compound	symmetry	system	theory	remark	result
rhombohedral Mn2Co4AlSn	R-3m	-	DFT-PBEsol	-	formation energy -0.2 eV/atom
orthorhombic Cd4SnSe2Te3	Imm2	-	GAM	doubtful: it includes the strain energy of another functional's geometry	formation energy -0.1 eV/atom
hexagonal HoCo3Cu2	P6/mmm	-	BLYP+U	-	net magnetic moment 1.2 μB/atom
Ta2Au	C2/m	-	DFT (r2SCAN)	-	density of states within about 0.2 eV of the Fermi level 0.763 states/eV per atom; shear modulus (Hill average) 62.86 GPa; Young's modulus (Hill average) 170.4 GPa; Poisson's ratio (Hill average) 0.355; longitudinal speed of sound in a polycrystal 4.010 km/s; transverse speed of sound in a polycrystal 1.900 km/s
Mg2Hg2SSe3	R3m	-	PET-MAD-S 1.6 (machine-learned potential)	-	volume 27 Å³/atom
trigonal Ba2SnTe3	P-3m1	-	mBEEF	-	mean electron effective mass 0.32 m_e
Ba3SrIr2O9	P-3m1	-	DFT (r2SCAN)	-	calculated band gap 0.0 eV
Nb5Ta	P-62m	-	PET-OMAD-S (machine-learned potential)	without LO-TO splitting	highest zone-center phonon frequency 203 cm-1
monoclinic CrTa4NbB6	P2/m	-	optB86b-vdW	doubtful: it includes the strain energy of another functional's geometry	formation energy -0.5 eV/atom
ScCoTiSi2	C2/m	-	PET-OMat-S (machine-learned potential)	-	bulk modulus 138 GPa
monoclinic PdPt3Si4	Cm	-	rSCAN	doubtful: it includes the strain energy of another functional's geometry	formation energy -0.6 eV/atom
trigonal MgCdZn4O6	P3	-	DFT (r2SCAN)	-	mean electron effective mass 0.21 m_e
trigonal InSnCrCl6	P3	-	vdW-DF-cx	-	net magnetic moment 0.3 μB/atom
orthorhombic Ta5Nb5Mn2	Pmm2	Pmm2-ordered, unlike-pair fraction 52%	rSCAN	-	density of states within about 0.4 eV of the Fermi level 0.968 states/eV per atom
monoclinic RuCo6	C2/m	-	MACE-MPA-0 (machine-learned potential)	-	formation energy 0.1 eV/atom
tetragonal SbGaO2Se	P4mm	-	DFT-PBEsol	-	lowest optical phonon at the zone centre (negative if imaginary) 73.93 cm⁻¹; mean electronic relative permittivity 9.234; onset of strong absorption (10 per μm) 2.207 eV; reflectance at 589 nm 34.35 %; refractive index at 589 nm 3.790; extinction coefficient at 589 nm 0.388
CoPt2Pd	P4/mmm	spins up-up-down-down	DFT-PBEsol	-	net magnetic moment 0.0 μB/atom
V5Re6Si	Cmmm	-	DFT (r2SCAN)	-	density 14.16 g/cm³; mean distance to the nearest neighbour 2.599 Å; lattice constant a 4.263 Å; lattice constant b 12.79 Å; lattice constant c 6.025 Å; mean distance from the Re site to its 8 nearest neighbours 2.610 Å
SbAlCl6	C2/m	+0.5% biaxial strain in the (010) plane	HSE06+D3	-	calculated band gap 4.6 eV
rhombohedral Mn2HgC	R-3m	-	DFT (r2SCAN)	-	net magnetic moment 1.4 μB/atom
orthorhombic Ta4IrMg3	Pmmm	-	SevenNet-0 (machine-learned potential)	-	formation energy 0.1 eV/atom
tetragonal Mn3NbFe2	P4/mmm	-	DFT-PBEsol	-	bulk modulus 233 GPa
SiGe	P-6m2	+1.5% biaxial strain in the (10-10) plane	Tersoff (force field)	-	energy relative to the unstrained cell 5.433 meV/atom; mean in-plane stress, positive in tension 2.671 GPa
cubic NbInF3	Pm-3m	lattice fixed to that of VInF3	DFT (r2SCAN)	-	mean distance to the nearest neighbour 2.262 Å; mean distance from the Nb site to its 6 nearest neighbours 2.089 Å